r2SCAN gives tetragonal Nb2MoCu (P4/mmm, no. 123) a phonon-limited in-plane resistivity ρ_ab at room temperature of 26.81 μΩ-cm, a phonon-limited electrical resistivity ρ_c at room temperature of 24.49 μΩ-cm, a total EPC strength λ of 0.614 and an electron mean free path at room temperature of 4.096 nm.
r2SCAN gives rhombohedral PbMnF6 (R-3, no. 148) a highest spin moment of any atom of 2.575 μ_B.